monoclinic gallium sesquioxide, K at the Ga position (K_Ga), charge +1, spin 3/2, on the Ga site with 4 O at a mean 1.84 Å, about C1 symmetry, nucleus: Ga with 6 O at 1.93 to 2.09 Å, 1.98 Å from the atom with the most spin by r2SCAN on HSE06 geometries (remark: a lower, rearranged state exists; the isotropic part lacks core polarization; in a test radical the isotropic part was over 25% off the all-electron value) -> isotropic ⁶⁹Ga hyperfine coupling a -30.1 MHz, axial ⁶⁹Ga hyperfine coupling b (A∥ = a + 2b) 0.13 MHz
wurtzite gallium mononitride in P63mc, #186, Sn–Mn defect pair (Sn_Ga–Mn_Ga), charge +1, spin 2, about C1 symmetry, nucleus: Ga with 4 N at 1.92 to 1.96 Å, 3.26 Å from the atom with the most spin by DD-PBE0 on HSE06 geometries (remark: the isotropic part lacks core polarization) -> isotropic ⁶⁹Ga hyperfine coupling a 18.5 MHz, axial ⁶⁹Ga hyperfine coupling b (A∥ = a + 2b) 1.15 MHz
zincblende gallium monophosphide, vacancy–Te defect pair (Vac_P–Te_P), charge +1, spin 1/2, about C1 symmetry, nucleus: Ga with 3 P at 2.37 to 2.38 Å, with the most spin by r2SCAN on HSE06 geometries (remark: this charge is never the stable one; the isotropic part lacks core polarization; in a test radical the isotropic part was over 25% off the all-electron value) -> isotropic ⁶⁹Ga hyperfine coupling a 1613 MHz, axial ⁶⁹Ga hyperfine coupling b (A∥ = a + 2b) 75.2 MHz
corundum (aluminum(III) oxide), La–Ga defect pair (La_Al–Ga_Al), charge +1, spin 1/2, about C1 symmetry, nucleus: Ga with 5 O at 1.82 to 2.12 Å, part of the defect, 2.36 Å from the atom with the most spin by PBEsol on HSE06 geometries (remark: the isotropic part lacks core polarization) -> isotropic ⁶⁹Ga hyperfine coupling a -32.4 MHz, axial ⁶⁹Ga hyperfine coupling b (A∥ = a + 2b) -0.67 MHz